Sn2PbSi5 (#111), uniaxial strain ε = -1.5% along [001] / DFT-HSE06 (remark: without LO-TO splitting) / maximum zone-center phonon frequency (no LO-TO splitting): 438 cm^-1
Rb3YCl6 (R-3) / HISS (remark: without LO-TO splitting) / maximum zone-center phonon frequency (no LO-TO splitting): 266 cm^-1
Na4LiI5 (#166) / DFT-r2SCAN (remark: without LO-TO splitting) / maximum zone-center phonon frequency (no LO-TO splitting): 248 cm^-1
SrCa4S5 (C2/m) / DFT-PBEsol (remark: without LO-TO splitting) / maximum zone-center phonon frequency (no LO-TO splitting): 277 cm^-1